Computed values

According to r2SCAN, orthorhombic Ca$_2$IrRhN$_2$ in Pmmm (lattice fixed to that of Sr$_2$IrRhN$_2$) has an electronic density of states near the Fermi level (within about 0.2 eV) of 0.326 states/eV per atom.